DFT results

Compound; Space group; Case; Theory; Remark; Result
titanium antimonide Ti₅Sb₃; -; thin (101)-oriented layer, t ≈ 7 Å, outermost Ti atoms replaced with Hf; GGA-PBEsol; -; work function 3.86 eV
intermetallic Sc₃In₇; P1̄; Nb replacing Sc (next to 10 In and 2 Sc), substituted fraction x = 1/9; WC; -; density of electronic states g(E) within roughly 0.4 eV on either side of the Fermi level 0.503 states/eV per atom
hafnium titanium nitride Hf₆TiN₇; R3̄; -; r2SCAN+SOC; doubtful; density of electronic states g(E) within roughly 0.4 eV on either side of the Fermi level 0.335 states/eV per atom
cadmium tin sulfide CdSnS₂; P6₃mc; (112̄0) slab, 10.2 Å thick film; HSE06; -; specific surface energy 0.12 J m-2
Sr2OPo; P4/nmm; -; mTASK; -; electron band mass 0.35 mₑ
calcium rhodium arsenide Ca₂Rh₃As; R3̄m; neutral Ca vacancy defect, 24-atom simulation cell; r²SCAN; -; "mean radial displacement of the defect's first coordination shell (positive outward) -0.038 angstrom; largest atomic shift in the host crystal 0.498 angstrom"
LaY4Al2; R-3m; -; r2SCAN+SOC; -; volume per atom 28.5 Å^3/atom
magnesium lanthanum nickel phosphide MgLaNi₂P₂; P3̄m1; (112̄0) slab, 7.9 Å thick film; r²SCAN; -; density of electronic states g(E) within roughly 0.2 eV on either side of the Fermi level 0.571 states/eV per atom
orthorhombic KNbO₃; -; Sn replacing Nb, substituted fraction x = 1/8; r²SCAN; doubtful: the moment doesn't fit the electron count, so bands are partly filled on this k-mesh; "total magnetization of the cell 0.555 Bohr magnetons; largest local magnetic moment (spin contribution) 0.043 Bohr magnetons"
cadmium mercury telluride CdHgTe₂; P3₁21; Sb replacing Hg, substituted fraction x = 1/9; r²SCAN; doubtful; substitutional energy 1.44 eV
Ba₄SeTe₃; Pmmm; Bi replacing Te (site 2 of 2), substituted fraction x = 1/12; TASK; -; "total magnetization of the cell 0.980 Bohr magnetons; largest local magnetic moment (spin contribution) 0.378 Bohr magnetons"
Mg2Cd4S3Se3; P2/m; Te substituting for Se (next to 2 Cd and 4 Mg), 1 in 6; PBEsol+D3(BJ); doubtful: it includes the strain energy of another functional's geometry; substitutional energy 1.24 eV
intermetallic In₇Al; Fm3̄m; Cd replacing In (next to 12 In), substituted fraction x = 1/28; GGA-PBEsol; doubtful; density of electronic states g(E) within roughly 0.4 eV on either side of the Fermi level 0.559 states/eV per atom
lithium gold phosphide LiAuP₂; C2/m; (010) slab, 4.8 Å thick film; TM; -; EA 3.35 eV
Ni₉Sb₂Si; P4/mmm; neutral Sb vacancy defect, vs. pure elements, 48 atoms/cell; SG4; doubtful: it includes the strain energy of another functional's geometry; E_form 2.46 eV
TiNbAl3Pt3; Pmm2; -; HSE06; -; volume per atom 15.4 Å^3/atom
iridium platinum palladium silicide IrPt₅Pd₄Si₅; C2; dopants on nearby sites; HSE06; doubtful: it includes the strain energy of another functional's geometry; E_int of the pair (< 0 for attraction) -0.160 eV
scandium gallium aluminum nitride Sc₂GaAlN₄; I4̄; neutral native N interstitial, vs. pure elements, 32 atoms/cell; LDA; doubtful: it includes the strain energy of another functional's geometry; E_form 1.72 eV
CdGeNa₂O₄; I4̄; (100) slab, 10.3 Å thick film; GGA-PBEsol; -; "average distance from each atom to its closest neighbor 1.939 angstrom; film thickness (nucleus to nucleus) 9.615 angstrom; minimum distance between any two atoms 1.733 angstrom"
Hf2SSe3; P21/m; sheet, 1 layer; r2SCAN+D3(BJ); -; direction-averaged hole mass m_h (harmonic mean) 0.209 mₑ
intermetallic TiNi₃Al₄; I4/mmm; (100) slab, 7.7 Å thick film; HSE06; -; "density of electronic states g(E) within roughly 0.2 eV on either side of the Fermi level 0.376 states/eV per atom; degree of spin polarisation around E_F -6.36 %; largest local magnetic moment (spin contribution) 1.452 Bohr magnetons"
intermetallic Mg₂Pd; I4/mcm; (100) slab, 9.5 Å thick film; GGA-PBEsol; -; density of electronic states g(E) within roughly 0.2 eV on either side of the Fermi level 0.398 states/eV per atom
Ge₅Mo₃Si₃W; P4mm; -; r²SCAN; -; density of electronic states g(E) within roughly 0.4 eV on either side of the Fermi level 0.162 states/eV per atom
lanthanum lead iodide La₂PbI₂; P3̄m1; atomically thin sheet, 1 ML; HLE17; -; EA 5.13 eV